Simulation summary

r²SCAN+D3(BJ) run on ZrTiTe4 [C2/m, No. 12], -1.2% uniaxial strain along [100] (remark: without LO-TO splitting) finished: highest zone-center phonon frequency = 248 cm⁻¹
MGGAC run on K2CaTe2 [Ibam] finished: hole mass (harmonic mean over directions) = 1.770 m_e
rVV10 run on PdPtNi2GeSi [P4mm, No. 99], -2.4% uniaxial strain along [110] finished: density of states within about 0.2 eV of the Fermi level = 0.223 states/eV per atom, energy relative to the unstrained cell = 5.177 meV/atom, uniaxial stress, positive in tension = -5.053 GPa
PET-OMat-S (machine-learned potential) run on CuGe2Sb3 [Cm, No. 8] finished: highest zone-centre vibration of the computed cell = 211.1 cm⁻¹
CAM-B3LYP+SOC run on KAg2PS4 [I-42m, No. 121] finished: computed smallest direct gap = 6.139 eV
HSE06 hybrid DFT run on CsMgSbCl6 [P312] finished: computed band gap = 4.32 eV
HSE06 hybrid DFT run on ZrAuAl [P6_3/mmc, No. 194] finished: density of states within about 0.2 eV of the Fermi level = 0.427 states/eV per atom, shear modulus (Hill average) = 76.50 GPa, Young's modulus (Hill average) = 193.4 GPa, elastic constant C11 = 262.5 GPa, elastic constant C12 = 90.73 GPa, elastic constant C13 = 96.18 GPa
MACE-MPA-0 (machine-learned potential) run on TaAgNi2 [I4/mmm, No. 139] finished: lowest optical phonon at the zone centre (negative if imaginary) = 105.4 cm⁻¹